1. lanthanum ruthenium silicide (LaRu<sub>2</sub>Si) (Cmcm), external pressure of 8 GPa: PET-MAD-S 1.6 (machine-learned potential) volume 18.0 Å³ per atom
2. intermetallic AgCu (P2<sub>1</sub>/m), uniaxial [001] strain of +0.75%: r2SCAN meta-GGA volume 14.5 Å³ per atom